[DFT (r2SCAN)] tetragonal LaPdCuSi2 [I-4m2]: bulk modulus = 121 GPa
[r2SCAN+rVV10] cubic Ga8Sb7N [F-43m]: bulk modulus = 59 GPa
[r2SCAN+rVV10] cubic ZnMn3Te4 [P-43m]: bulk modulus = 44 GPa
[DFT (r2SCAN)] monoclinic Y2ZrO5 [C2/c]: bulk modulus = 139 GPa
[DFT (r2SCAN)] monoclinic CsV4S8 [C2]: bulk modulus = 24 GPa
[r2SCAN+rVV10] TbB [R-3m]: bulk modulus = 80 GPa
[r2SCAN+rVV10] tetragonal AgGaSnSe4 [I-4]: bulk modulus = 35 GPa
[DFT (r2SCAN)] triclinic BiIn28Ga3O48 [P-1]: bulk modulus = 169 GPa
[r2SCAN+rVV10] monoclinic Ag2SiF6 [C2/m]: bulk modulus = 37 GPa
[DFT (r2SCAN)] tetragonal YAu2 [I4/mmm]: bulk modulus = 108 GPa
[r2SCAN+rVV10] monoclinic Mg2O(SO4) [C2/m]: bulk modulus = 63 GPa
[DFT (r2SCAN)] trigonal Ni2V4O9 [P-3c1]: bulk modulus = 214 GPa